Relaxed structures from a DFT study of one F atom on free-standing pristine graphene

They can include metastable forms, forms that only their symmetry keeps from distorting, and reference structures, such as a clean host or a free molecule. Many lattices were held, and may come from another functional. Learned potentials proposed many of the starting structures, and made any amorphous part.

A sheet (72 C and 1 F atoms, net moment 1 μB), relaxed in r2SCAN+rVV10:
73
Lattice="14.7365 0 0 -7.3683 12.7622 0 0 0 14" pbc="T T F"
C 3.684 0.711 6.017
C 6.139 0.71 5.992
C 8.594 0.711 6.016
C 2.457 1.421 6.041
C 4.911 1.419 5.99
C 7.367 1.419 5.99
C 9.821 1.421 6.04
C 2.456 2.837 6.021
C 4.911 2.837 5.976
C 7.366 2.837 5.976
C 9.822 2.837 6.02
C 1.23 3.545 6.041
C 3.686 3.547 5.986
C 6.139 3.546 5.966
C 8.592 3.547 5.985
C 11.047 3.546 6.04
C 1.228 4.963 6.017
C 3.684 4.963 5.977
C 6.139 4.963 5.962
C 8.594 4.963 5.976
C 11.049 4.963 6.016
C -2.46 5.671 6.03
C 0.001 5.671 6.031
C 2.456 5.672 5.991
C 4.911 5.672 5.966
C 7.366 5.672 5.966
C 9.822 5.672 5.99
C -2.458 7.088 6.014
C -0.001 7.088 6.014
C 2.455 7.09 5.992
C 4.912 7.089 5.977
C 7.366 7.089 5.977
C 9.823 7.09 5.992
C -3.687 7.799 6.004
C -1.229 7.798 6.015
C 1.228 7.799 6.005
C 3.683 7.799 5.991
C 6.139 7.796 5.986
C 8.594 7.799 5.991
C -3.688 9.218 6.014
C -1.229 9.217 6.013
C 1.229 9.218 6.014
C 3.684 9.216 6.017
C 6.139 9.215 6.021
C 8.594 9.216 6.017
C -4.916 9.925 6.031
C -2.458 9.927 6.015
C 0 9.927 6.015
C 2.457 9.925 6.031
C 4.912 9.923 6.041
C 7.365 9.923 6.041
C -2.459 11.346 6.014
C 0 11.346 6.014
C -3.685 12.056 6.03
C -1.229 12.054 6.004
C 1.227 12.056 6.03
C 1.226 0.717 6.117
C 11.052 0.717 6.116
C 0.005 2.832 6.117
C 12.273 2.832 6.116
C -1.23 3.547 6.116
C -1.229 4.955 6.059
C -4.92 11.348 6.059
C 2.461 11.348 6.059
C 4.918 11.341 6.117
C 7.36 11.341 6.117
C -6.14 12.052 6.117
C 3.681 12.052 6.116
C 0.021 1.431 6.19
C 12.257 1.431 6.189
C 6.139 12.027 6.191
C 13.507 0.709 6.512
F 13.507 0.711 8.038

A sheet (72 C and 1 F atoms, net moment 0.8 μB), relaxed in r2SCAN+rVV10:
73
Lattice="14.7365 0 0 -7.3683 12.7622 0 0 0 14" pbc="T T F"
C 1.225 0.71 5.815
C 3.681 0.709 5.842
C 11.053 0.709 5.837
C 13.509 0.708 5.815
C 0 1.419 5.806
C 2.451 1.417 5.827
C 9.825 1.417 5.848
C 12.283 1.416 5.824
C -0.001 2.833 5.812
C 2.454 2.836 5.831
C 9.824 2.836 5.848
C 12.281 2.835 5.828
C -1.229 3.544 5.822
C 1.226 3.544 5.823
C 3.682 3.545 5.842
C 11.053 3.544 5.839
C -1.229 4.962 5.831
C 1.227 4.962 5.831
C 3.683 4.963 5.842
C 6.139 4.963 5.848
C 8.595 4.963 5.848
C 11.052 4.963 5.841
C -2.458 5.672 5.838
C -0.001 5.672 5.833
C 2.455 5.672 5.839
C 4.91 5.673 5.844
C 7.367 5.673 5.846
C 9.823 5.673 5.844
C -2.458 7.09 5.842
C -0.001 7.09 5.841
C 2.455 7.09 5.842
C 4.911 7.091 5.84
C 7.367 7.091 5.839
C 9.823 7.091 5.841
C -3.686 7.8 5.842
C -1.23 7.8 5.845
C 1.226 7.8 5.844
C 3.683 7.8 5.84
C 6.139 7.8 5.835
C 8.595 7.801 5.837
C -3.687 9.218 5.843
C 1.227 9.218 5.849
C 3.684 9.218 5.838
C 6.139 9.218 5.826
C 8.594 9.218 5.829
C -4.915 9.928 5.834
C -2.459 9.927 5.85
C 2.455 9.927 5.846
C 4.912 9.927 5.829
C 7.366 9.93 5.818
C -4.917 11.346 5.83
C 2.457 11.345 5.847
C 4.914 11.346 5.822
C 7.366 11.344 5.811
C -6.143 12.054 5.82
C -3.688 12.054 5.843
C 3.684 12.053 5.836
C 6.14 12.053 5.811
C 6.139 0.709 5.859
C 8.596 0.709 5.857
C 4.909 1.418 5.853
C 7.367 1.418 5.86
C 4.91 2.836 5.851
C 7.367 2.836 5.857
C 6.138 3.545 5.854
C 8.595 3.545 5.852
C -1.23 9.218 5.851
C -0.002 9.927 5.854
C -2.459 11.345 5.852
C -0.001 11.345 5.858
C -1.23 12.054 5.859
C 1.227 12.054 5.856
F 7.372 12.749 8.194
